Crystal; Space group; Functional; Remark; Result
Rb2Li2RhO4; C2/m; PBEsol+DMFT; -; "largest long-lived d-shell local moment in the paramagnetic state 0.761 μ_B; largest unscreened (instantaneous) d-shell local moment 1.418 μ_B"
AgCuAuI2Br2; Aem2; DFT (PBEsol); -; "density of electronic states g(E) within roughly 0.4 eV on either side of the Fermi level 0.724 states/eV per atom; energy difference ΔE with respect to the C2 ordered configuration 0.694 meV atom⁻¹"
CaSnF6; Fm-3m; PET-OMat-S (machine-learned potential); -; volume 19.4 Å3/atom
CGa4Cl6O; R3m; MS1; doubtful: it includes the strain energy of another functional's geometry; formation energy per atom -0.78 eV/atom